Computed values

At the PBEsol level, Ag2CuSiTe4 (space group I-42m) (+2% uniaxial strain along [001]) shows a cell volume per atom of 28 Å³/atom.
According to PBEsol, Rh3IrAl4 (space group P4/mmm) has a density of states within about 0.2 eV of the Fermi energy of 0.297 states/eV per atom, a polycrystalline shear modulus in the Voigt-Reuss-Hill approximation of 113.5 GPa, a VRH Young's modulus of 290.8 GPa, an elastic modulus C11 of 352.5 GPa, an elastic modulus C12 of 154.4 GPa and an elastic modulus C13 of 156.3 GPa.
At the PBEsol level, In5N4P (space group R3m) (uniaxial [0001] strain of -1.5%) (remark: without LO-TO splitting) shows a top zone-centre optical mode of 562 cm-1.
According to HSE06, SnIn3Au2 (space group P-4m2) (remark: without LO-TO splitting) has a top zone-centre optical mode of 143 cm-1.
According to HSE06, Al3Cu4Ag (space group P3m1) has a calculated energy gap of 0.0 eV.
At the HSE06 level, Pd2Nb (space group Immm) (at 2 gigapascals) (remark: without LO-TO splitting) shows a top zone-centre optical mode of 203 cm-1.
According to r²SCAN, HfMn3CuZn (space group R3m) has a cell volume per atom of 13 Å³/atom.
At the r²SCAN level, yuanjiangite (SnAu) (uniaxial [1-100] strain of +2%) (remark: doubtful: the k-mesh, or the interpolation on it, may be too coarse) shows a shortest Au nearest-neighbour distance of 2.787 Å.
According to PET-OMAD-S (machine-learned potential), Sn7InPt4 (space group P-43m) has a formation energy from the elements of -0.5 eV per atom.
At the r²SCAN level, CdLi2GeS2Se2 (space group C2) shows a crystallographic density D_x of 3.840 g cm⁻³, a mean nearest-neighbour distance of 2.350 Å, a unit cell dimension a of 12.60 Å, a cell length b of 5.675 Å, a cell length c of 5.666 Å and a conventional unit cell angle β of 116.0 degrees.
According to r²SCAN, Pt2BaAs (space group I-42d) (uniaxial [110] strain of -3%) has a strain energy of 2.779 meV/atom and a stress along the uniaxial loading direction (positive for tension) of -1.077 GPa.
At the r²SCAN level, BaIrRhO6 (space group P312) (+1% uniaxial strain along [0001], other dimensions held) shows a density of states within about 0.2 eV of the Fermi energy of 0.469 states/eV per atom, a strain energy of 0.419 meV/atom and a stress along the uniaxial loading direction (positive for tension) of 0.937 GPa.